Relaxed structures from a DFT study of the reaction O-AlEt2* + H2O → O-AlEt(OH)* + C2H6 (co-reactant's ligand exchange; following O-H* + AlEt3 → O-AlEt2* + C2H6; the grafted Al is bonded to one O and one OH of the surface) on hydroxylated monoclinic HfO2(-111), with 2.3 terminal OH and 2.3 bridging OH per nm²

They can include metastable forms, forms that only their symmetry keeps from distorting, and reference structures, such as a clean host or a free molecule. Many lattices were held, and may come from another functional. Learned potentials proposed many of the starting structures, and made any amorphous part.

A slab (1 Al, 2 C, 17 H, 36 Hf and 79 O atoms), relaxed in r2SCAN+rVV10 with the first 45 atoms held:
135
Lattice="11.8704 0 0 -4.9449 11.0328 0 0 0 27.5" pbc="T T F"
H 5.751 0.775 6.004
H 0.148 4.439 6
H 6.411 8.122 6.001
O 6.536 0.742 6.556
O 0.933 4.409 6.553
O 7.196 8.091 6.554
H 7.313 2.317 6.789
H 1.708 5.995 6.787
H -3.897 9.674 6.787
O 7.827 3.063 7.194
O 2.221 6.74 7.193
O -3.384 10.418 7.194
O 10.59 0.437 7.717
O 4.985 4.115 7.717
O -0.62 7.793 7.717
O 4.18 0.523 7.891
O -1.425 4.201 7.891
O 4.84 7.878 7.891
O 1.743 1.992 8.309
Hf 9.5 2.307 8.263
O 8.008 5.67 8.308
Hf 3.895 5.984 8.263
O 2.403 9.348 8.307
Hf -1.71 9.662 8.263
Hf 6.26 0.164 8.485
O 8.253 0.694 8.528
Hf 3.756 2.563 8.468
Hf 0.655 3.841 8.484
O 2.648 4.372 8.528
Hf -1.849 6.241 8.467
Hf 6.92 7.519 8.484
O -2.957 8.05 8.527
Hf 4.416 9.918 8.467
Hf 0.508 0.409 8.787
Hf 6.774 4.087 8.787
Hf 1.168 7.764 8.787
O 5.817 2.115 9.188
O 0.213 5.793 9.187
O 6.478 9.47 9.187
O -0.555 2.245 9.378
O 5.71 5.923 9.378
O 0.105 9.6 9.378
O 8.502 3.201 9.728
O 2.897 6.879 9.728
O -2.708 10.556 9.728
O 3.698 2.758 10.434
O -1.91 6.442 10.433
O 4.365 10.12 10.434
O 6.611 0.162 10.789
O 1.001 3.823 10.782
O 7.272 7.507 10.785
O 0.205 0.297 10.937
O 6.473 3.971 10.938
O 0.862 7.655 10.94
Hf 5.486 1.977 11.291
Hf -0.115 5.66 11.29
Hf 6.157 9.334 11.294
Hf -0.274 2.273 11.543
Hf 5.995 5.955 11.541
O 4.222 0.414 11.612
O -1.382 4.088 11.617
O 4.889 7.767 11.618
Hf 0.39 9.639 11.573
O 9.612 1.683 11.667
Hf 8.514 3.5 11.745
O 4.018 5.358 11.664
Hf 2.904 7.175 11.748
O -1.586 9.039 11.684
Hf -2.693 10.85 11.759
Hf 8.361 0.106 11.978
Hf 2.751 3.799 11.973
Hf -2.851 7.473 11.984
O 8.031 5.473 12.349
O 2.437 9.157 12.328
O 1.757 1.793 12.354
O 7.229 1.952 12.534
O 1.629 5.63 12.489
O -3.967 9.311 12.508
O 4.55 3.007 12.837
O -1.066 6.679 12.835
O 5.215 10.367 12.839
O -0.314 2.501 13.581
O 5.978 6.19 13.574
O 0.386 9.904 13.596
O 8.789 3.522 13.908
O 3.198 7.19 13.908
O -2.399 10.895 13.961
O 2.41 3.668 14.052
O -3.193 7.325 14.078
O 3.102 11.017 14.075
Hf 1.456 1.685 14.503
Hf 7.727 5.364 14.505
Hf 2.112 9.03 14.493
Hf 7.572 1.933 14.731
O -0.026 5.049 14.718
O 6.255 8.743 14.711
O 5.591 1.401 14.792
Hf 4.477 3.229 14.796
Hf 1.973 5.599 14.781
Hf -1.12 6.879 14.8
Hf -3.617 9.284 14.794
Hf 5.152 10.554 14.805
O 0.228 0.093 15.012
Hf -1.275 3.466 15.037
O 6.511 3.765 15.018
Hf 4.998 7.15 15.026
O 0.891 7.413 14.961
Hf -0.606 10.817 15.162
O 4.045 5.244 15.403
O -1.559 8.891 15.389
O 9.586 1.583 15.456
O 3.226 1.743 15.56
O -2.352 5.327 15.57
O 3.941 9.005 15.559
O 1.19 9.963 16.03
O 0.397 2.715 16.094
O 6.677 6.397 16.089
H 0.916 3.473 16.486
H 7.192 7.153 16.487
O 1.679 5.001 16.713
O 7.951 8.697 16.722
O 7.29 1.371 16.837
O 4.545 0.251 17.319
H 8.153 1.436 17.267
H 2.475 4.967 17.252
H -3.13 8.665 17.271
Al 1.375 10.978 17.441
H 4.031 1.02 17.579
H 4.118 9.795 18.3
H 9.038 0.359 19.047
C 2.158 10.354 19.113
C 3.695 10.372 19.13
H 1.804 9.33 19.294
H 1.776 10.937 19.963
H 4.112 9.96 20.055

A slab (1 Al, 2 C, 17 H, 36 Hf and 79 O atoms), relaxed in r2SCAN+rVV10 with the first 45 atoms held:
135
Lattice="11.8704 0 0 -4.9449 11.0328 0 0 0 27.5" pbc="T T F"
H 5.751 0.775 6.004
H 0.148 4.439 6
H 6.411 8.122 6.001
O 6.536 0.742 6.556
O 0.933 4.409 6.553
O 7.196 8.091 6.554
H 7.313 2.317 6.789
H 1.708 5.995 6.787
H -3.897 9.674 6.787
O 7.827 3.063 7.194
O 2.221 6.74 7.193
O -3.384 10.418 7.194
O 10.59 0.437 7.717
O 4.985 4.115 7.717
O -0.62 7.793 7.717
O 4.18 0.523 7.891
O -1.425 4.201 7.891
O 4.84 7.878 7.891
O 1.743 1.992 8.309
Hf 9.5 2.307 8.263
O 8.008 5.67 8.308
Hf 3.895 5.984 8.263
O 2.403 9.348 8.307
Hf -1.71 9.662 8.263
Hf 6.26 0.164 8.485
O 8.253 0.694 8.528
Hf 3.756 2.563 8.468
Hf 0.655 3.841 8.484
O 2.648 4.372 8.528
Hf -1.849 6.241 8.467
Hf 6.92 7.519 8.484
O -2.957 8.05 8.527
Hf 4.416 9.918 8.467
Hf 0.508 0.409 8.787
Hf 6.774 4.087 8.787
Hf 1.168 7.764 8.787
O 5.817 2.115 9.188
O 0.213 5.793 9.187
O 6.478 9.47 9.187
O -0.555 2.245 9.378
O 5.71 5.923 9.378
O 0.105 9.6 9.378
O 8.502 3.201 9.728
O 2.897 6.879 9.728
O -2.708 10.556 9.728
O 3.698 2.759 10.434
O -1.91 6.442 10.434
O 4.365 10.12 10.434
O 6.611 0.164 10.79
O 1.001 3.823 10.783
O 7.273 7.507 10.785
O 0.206 0.297 10.937
O 6.473 3.971 10.939
O 0.862 7.655 10.94
Hf 5.486 1.978 11.291
Hf -0.114 5.66 11.291
Hf 6.157 9.333 11.293
Hf -0.274 2.273 11.543
Hf 5.995 5.955 11.542
O 4.222 0.415 11.612
O -1.382 4.089 11.619
O 4.889 7.767 11.619
Hf 0.39 9.639 11.572
O 9.613 1.683 11.668
Hf 8.513 3.5 11.745
O 4.019 5.358 11.665
Hf 2.905 7.175 11.748
O -1.586 9.039 11.685
Hf -2.692 10.851 11.76
Hf 8.361 0.107 11.977
Hf 2.751 3.799 11.974
Hf -2.851 7.473 11.984
O 8.031 5.473 12.35
O 2.437 9.157 12.326
O 1.757 1.794 12.355
O 7.229 1.952 12.535
O 1.629 5.629 12.49
O -3.967 9.311 12.508
O 4.55 3.008 12.838
O -1.066 6.68 12.835
O 5.215 10.366 12.837
O -0.315 2.5 13.581
O 5.978 6.189 13.574
O 0.385 9.905 13.593
O 8.789 3.521 13.909
O 3.198 7.189 13.907
O -2.4 10.895 13.961
O 2.41 3.668 14.053
O -3.192 7.325 14.078
O 3.102 11.018 14.074
Hf 1.456 1.685 14.504
Hf 7.727 5.364 14.506
Hf 2.112 9.029 14.49
Hf 7.573 1.933 14.733
O -0.026 5.049 14.718
O 6.255 8.743 14.709
O 5.593 1.402 14.795
Hf 4.478 3.229 14.797
Hf 1.973 5.6 14.783
Hf -1.12 6.88 14.8
Hf -3.616 9.284 14.794
Hf 5.153 10.553 14.802
O 0.227 0.093 15.013
Hf -1.274 3.466 15.037
O 6.512 3.764 15.023
Hf 4.998 7.15 15.027
O 0.891 7.413 14.961
Hf -0.605 10.818 15.162
O 4.045 5.245 15.404
O -1.56 8.891 15.39
O 9.584 1.583 15.46
O 3.227 1.742 15.559
O -2.352 5.327 15.571
O 3.94 9.006 15.558
O 1.186 9.963 16.019
O 0.396 2.716 16.096
O 6.678 6.399 16.089
H 0.915 3.473 16.488
H 7.193 7.156 16.486
O 1.675 5.006 16.714
O 7.947 8.697 16.721
O 7.292 1.366 16.85
O 4.554 0.252 17.319
H 8.158 1.437 17.272
H 2.463 4.981 17.266
H -3.136 8.664 17.273
Al 1.383 10.965 17.437
H 4.044 1.023 17.582
H 1.986 8.125 18.314
H 3.213 10.243 19.048
C 2.115 10.182 19.062
C 1.691 8.708 19.193
H 0.604 8.611 19.279
H 1.811 10.736 19.96
H 2.128 8.221 20.072

A slab (1 Al, 2 C, 17 H, 36 Hf and 79 O atoms), relaxed in r2SCAN+rVV10 with the first 45 atoms held:
135
Lattice="11.8704 0 0 -4.9449 11.0328 0 0 0 27.5" pbc="T T F"
H 5.751 0.775 6.004
H 0.148 4.439 6
H 6.411 8.122 6.001
O 6.536 0.742 6.556
O 0.933 4.409 6.553
O 7.196 8.091 6.554
H 7.313 2.317 6.789
H 1.708 5.995 6.787
H -3.897 9.674 6.787
O 7.827 3.063 7.194
O 2.221 6.74 7.193
O -3.384 10.418 7.194
O 10.59 0.437 7.717
O 4.985 4.115 7.717
O -0.62 7.793 7.717
O 4.18 0.523 7.891
O -1.425 4.201 7.891
O 4.84 7.878 7.891
O 1.743 1.992 8.309
Hf 9.5 2.307 8.263
O 8.008 5.67 8.308
Hf 3.895 5.984 8.263
O 2.403 9.348 8.307
Hf -1.71 9.662 8.263
Hf 6.26 0.164 8.485
O 8.253 0.694 8.528
Hf 3.756 2.563 8.468
Hf 0.655 3.841 8.484
O 2.648 4.372 8.528
Hf -1.849 6.241 8.467
Hf 6.92 7.519 8.484
O -2.957 8.05 8.527
Hf 4.416 9.918 8.467
Hf 0.508 0.409 8.787
Hf 6.774 4.087 8.787
Hf 1.168 7.764 8.787
O 5.817 2.115 9.188
O 0.213 5.793 9.187
O 6.478 9.47 9.187
O -0.555 2.245 9.378
O 5.71 5.923 9.378
O 0.105 9.6 9.378
O 8.502 3.201 9.728
O 2.897 6.879 9.728
O -2.708 10.556 9.728
O 3.698 2.758 10.434
O -1.909 6.442 10.433
O 4.365 10.119 10.434
O 6.611 0.162 10.79
O 1.001 3.823 10.782
O 7.273 7.507 10.785
O 0.205 0.297 10.937
O 6.473 3.971 10.938
O 0.862 7.655 10.94
Hf 5.486 1.977 11.29
Hf -0.115 5.66 11.29
Hf 6.157 9.333 11.294
Hf -0.274 2.273 11.543
Hf 5.995 5.956 11.541
O 4.223 0.414 11.614
O -1.382 4.089 11.618
O 4.889 7.767 11.619
Hf 0.39 9.639 11.574
O 9.613 1.683 11.669
Hf 8.514 3.5 11.745
O 4.018 5.359 11.665
Hf 2.904 7.176 11.748
O -1.586 9.039 11.686
Hf -2.692 10.85 11.76
Hf 8.362 0.106 11.978
Hf 2.751 3.799 11.972
Hf -2.851 7.473 11.985
O 8.031 5.473 12.349
O 2.437 9.157 12.328
O 1.758 1.793 12.354
O 7.23 1.952 12.533
O 1.629 5.63 12.49
O -3.967 9.311 12.508
O 4.55 3.008 12.836
O -1.066 6.679 12.835
O 5.215 10.366 12.838
O -0.314 2.502 13.58
O 5.978 6.192 13.574
O 0.386 9.904 13.597
O 8.789 3.522 13.908
O 3.198 7.189 13.908
O -2.398 10.895 13.961
O 2.411 3.668 14.051
O -3.192 7.326 14.078
O 3.102 11.017 14.075
Hf 1.456 1.685 14.503
Hf 7.727 5.364 14.505
Hf 2.111 9.03 14.494
Hf 7.573 1.934 14.729
O -0.026 5.049 14.719
O 6.256 8.744 14.711
O 5.591 1.401 14.792
Hf 4.478 3.229 14.795
Hf 1.973 5.599 14.78
Hf -1.12 6.88 14.8
Hf -3.617 9.284 14.795
Hf 5.152 10.554 14.804
O 0.228 0.093 15.011
Hf -1.274 3.466 15.037
O 6.511 3.765 15.017
Hf 4.999 7.15 15.026
O 0.892 7.413 14.964
Hf -0.606 10.818 15.163
O 4.046 5.245 15.403
O -1.559 8.891 15.392
O 9.587 1.583 15.455
O 3.227 1.743 15.56
O -2.352 5.327 15.57
O 3.941 9.005 15.559
O 1.192 9.965 16.03
O 0.396 2.715 16.095
O 6.678 6.397 16.089
H 0.917 3.473 16.485
H 7.193 7.153 16.487
O 1.682 4.995 16.711
O 7.948 8.7 16.722
O 7.29 1.376 16.834
H 2.48 4.959 17.246
O 4.547 0.253 17.32
H 8.154 1.439 17.261
H -3.134 8.668 17.274
Al 1.377 10.983 17.441
H 4.033 1.021 17.582
H 4.112 9.776 18.262
H 9.067 0.357 18.974
C 2.177 10.369 19.108
C 3.716 10.376 19.089
H 1.823 9.349 19.309
H 4.152 9.978 20.011
H 1.818 10.966 19.957

A slab (1 Al, 2 C, 17 H, 36 Hf and 79 O atoms), relaxed in r2SCAN+rVV10 with the first 45 atoms held:
135
Lattice="11.8704 0 0 -4.9449 11.0328 0 0 0 27.5" pbc="T T F"
H 5.751 0.775 6.004
H 0.148 4.439 6
H 6.411 8.122 6.001
O 6.536 0.742 6.556
O 0.933 4.409 6.553
O 7.196 8.091 6.554
H 7.313 2.317 6.789
H 1.708 5.995 6.787
H -3.897 9.674 6.787
O 7.827 3.063 7.194
O 2.221 6.74 7.193
O -3.384 10.418 7.194
O 10.59 0.437 7.717
O 4.985 4.115 7.717
O -0.62 7.793 7.717
O 4.18 0.523 7.891
O -1.425 4.201 7.891
O 4.84 7.878 7.891
O 1.743 1.992 8.309
Hf 9.5 2.307 8.263
O 8.008 5.67 8.308
Hf 3.895 5.984 8.263
O 2.403 9.348 8.307
Hf -1.71 9.662 8.263
Hf 6.26 0.164 8.485
O 8.253 0.694 8.528
Hf 3.756 2.563 8.468
Hf 0.655 3.841 8.484
O 2.648 4.372 8.528
Hf -1.849 6.241 8.467
Hf 6.92 7.519 8.484
O -2.957 8.05 8.527
Hf 4.416 9.918 8.467
Hf 0.508 0.409 8.787
Hf 6.774 4.087 8.787
Hf 1.168 7.764 8.787
O 5.817 2.116 9.188
O 0.213 5.793 9.187
O 6.478 9.47 9.187
O -0.556 2.245 9.378
O 5.71 5.923 9.378
O 0.104 9.6 9.378
O 8.502 3.201 9.728
O 2.897 6.879 9.728
O -2.708 10.556 9.728
O 3.697 2.758 10.435
O -1.91 6.442 10.433
O 4.365 10.12 10.434
O 6.611 0.162 10.789
O 1.001 3.822 10.782
O 7.272 7.507 10.785
O 0.205 0.296 10.937
O 6.473 3.971 10.938
O 0.861 7.655 10.941
Hf 5.486 1.977 11.291
Hf -0.115 5.66 11.291
Hf 6.157 9.333 11.294
Hf -0.274 2.273 11.543
Hf 5.995 5.955 11.541
O 4.222 0.414 11.612
O -1.382 4.088 11.618
O 4.889 7.767 11.619
Hf 0.39 9.639 11.574
O 9.612 1.683 11.668
Hf 8.514 3.5 11.745
O 4.018 5.358 11.665
Hf 2.904 7.175 11.748
O -1.586 9.039 11.686
Hf -2.692 10.85 11.76
Hf 8.361 0.106 11.978
Hf 2.75 3.798 11.973
Hf -2.851 7.473 11.985
O 8.031 5.474 12.349
O 2.436 9.156 12.328
O 1.757 1.793 12.355
O 7.229 1.952 12.533
O 1.629 5.629 12.489
O -3.967 9.311 12.508
O 4.549 3.007 12.837
O -1.066 6.679 12.836
O 5.215 10.366 12.839
O -0.314 2.501 13.581
O 5.978 6.191 13.573
O 0.385 9.903 13.597
O 8.789 3.522 13.907
O 3.197 7.188 13.907
O -2.398 10.895 13.962
O 2.41 3.667 14.053
O -3.192 7.326 14.079
O 3.102 11.017 14.074
Hf 1.456 1.685 14.504
Hf 7.726 5.364 14.505
Hf 2.112 9.029 14.493
Hf 7.571 1.934 14.728
O -0.026 5.049 14.721
O 6.255 8.744 14.711
O 5.59 1.401 14.792
Hf 4.476 3.229 14.796
Hf 1.972 5.599 14.782
Hf -1.121 6.879 14.801
Hf -3.617 9.284 14.796
Hf 5.152 10.554 14.804
O 0.227 0.093 15.013
Hf -1.275 3.465 15.037
O 6.51 3.765 15.017
Hf 4.998 7.149 15.025
O 0.891 7.413 14.963
Hf -0.605 10.817 15.165
O 4.045 5.244 15.403
O -1.559 8.891 15.393
O 9.585 1.583 15.455
O 3.226 1.742 15.562
O -2.353 5.327 15.571
O 3.94 9.003 15.556
O 1.192 9.964 16.031
O 0.395 2.714 16.096
O 6.676 6.397 16.089
H 0.915 3.471 16.487
H 7.191 7.154 16.487
O 1.68 5.001 16.713
O 7.948 8.698 16.723
O 7.289 1.38 16.833
O 4.553 0.253 17.323
H 8.155 1.444 17.259
H 2.477 4.964 17.25
H -3.131 8.663 17.27
Al 1.383 10.982 17.44
H 4.04 1.023 17.584
H 4.071 9.646 18.188
H 9.145 0.242 18.844
C 3.744 10.291 19.011
C 2.209 10.368 19.095
H 1.809 9.376 19.343
H 4.199 9.9 19.928
H 1.921 11.009 19.94

A slab (1 Al, 2 C, 17 H, 36 Hf and 79 O atoms), relaxed in r2SCAN+rVV10 with the first 45 atoms held:
135
Lattice="11.8704 0 0 -4.9449 11.0328 0 0 0 27.5" pbc="T T F"
H 5.751 0.775 6.004
H 0.148 4.439 6
H 6.411 8.122 6.001
O 6.536 0.742 6.556
O 0.933 4.409 6.553
O 7.196 8.091 6.554
H 7.313 2.317 6.789
H 1.708 5.995 6.787
H -3.897 9.674 6.787
O 7.827 3.063 7.194
O 2.221 6.74 7.193
O -3.384 10.418 7.194
O 10.59 0.437 7.717
O 4.985 4.115 7.717
O -0.62 7.793 7.717
O 4.18 0.523 7.891
O -1.425 4.201 7.891
O 4.84 7.878 7.891
O 1.743 1.992 8.309
Hf 9.5 2.307 8.263
O 8.008 5.67 8.308
Hf 3.895 5.984 8.263
O 2.403 9.348 8.307
Hf -1.71 9.662 8.263
Hf 6.26 0.164 8.485
O 8.253 0.694 8.528
Hf 3.756 2.563 8.468
Hf 0.655 3.841 8.484
O 2.648 4.372 8.528
Hf -1.849 6.241 8.467
Hf 6.92 7.519 8.484
O -2.957 8.05 8.527
Hf 4.416 9.918 8.467
Hf 0.508 0.409 8.787
Hf 6.774 4.087 8.787
Hf 1.168 7.764 8.787
O 5.817 2.116 9.188
O 0.213 5.793 9.187
O 6.478 9.47 9.187
O -0.556 2.245 9.378
O 5.71 5.923 9.378
O 0.104 9.6 9.378
O 8.502 3.201 9.728
O 2.897 6.879 9.728
O -2.708 10.556 9.728
O 3.697 2.758 10.435
O -1.91 6.442 10.433
O 4.365 10.119 10.434
O 6.611 0.163 10.789
O 1.001 3.822 10.782
O 7.273 7.507 10.785
O 0.206 0.297 10.937
O 6.473 3.971 10.938
O 0.862 7.655 10.941
Hf 5.486 1.977 11.291
Hf -0.115 5.659 11.29
Hf 6.157 9.333 11.293
Hf -0.274 2.273 11.543
Hf 5.995 5.955 11.542
O 4.222 0.415 11.613
O -1.382 4.088 11.618
O 4.889 7.767 11.618
Hf 0.39 9.639 11.574
O 9.613 1.683 11.668
Hf 8.513 3.5 11.745
O 4.018 5.358 11.665
Hf 2.904 7.176 11.748
O -1.586 9.039 11.686
Hf -2.692 10.851 11.76
Hf 8.361 0.106 11.977
Hf 2.751 3.798 11.973
Hf -2.851 7.473 11.984
O 8.031 5.473 12.349
O 2.437 9.157 12.328
O 1.757 1.793 12.355
O 7.229 1.952 12.534
O 1.629 5.629 12.489
O -3.967 9.311 12.508
O 4.55 3.007 12.837
O -1.067 6.679 12.835
O 5.215 10.367 12.837
O -0.314 2.501 13.58
O 5.978 6.19 13.574
O 0.387 9.905 13.596
O 8.789 3.522 13.908
O 3.199 7.19 13.908
O -2.399 10.896 13.962
O 2.411 3.668 14.052
O -3.192 7.325 14.078
O 3.102 11.018 14.074
Hf 1.456 1.685 14.504
Hf 7.726 5.365 14.506
Hf 2.112 9.029 14.493
Hf 7.573 1.933 14.731
O -0.026 5.049 14.719
O 6.256 8.744 14.709
O 5.592 1.4 14.791
Hf 4.478 3.229 14.796
Hf 1.974 5.599 14.781
Hf -1.12 6.879 14.8
Hf -3.616 9.284 14.793
Hf 5.152 10.554 14.802
O 0.227 0.093 15.011
Hf -1.275 3.466 15.037
O 6.512 3.765 15.02
Hf 4.999 7.151 15.026
O 0.891 7.412 14.96
Hf -0.605 10.818 15.163
O 4.045 5.245 15.403
O -1.56 8.891 15.391
O 9.585 1.584 15.457
O 3.227 1.743 15.56
O -2.352 5.327 15.57
O 3.942 9.006 15.558
O 1.188 9.959 16.03
O 0.396 2.715 16.096
O 6.678 6.398 16.089
H 0.915 3.473 16.486
H 7.193 7.155 16.486
O 1.679 5 16.711
O 7.948 8.7 16.721
O 7.285 1.373 16.841
O 4.551 0.257 17.318
H 8.137 1.465 17.285
H 2.474 4.966 17.252
H -3.132 8.665 17.269
Al 1.381 10.971 17.44
H 4.042 1.032 17.571
H 3 9.687 18.876
C 2.153 10.346 19.117
H 8.35 1.038 19.648
H 1.428 9.693 19.622
C 7.566 0.409 20.087
H 6.749 1.08 20.371
H 7.981 0 21.015
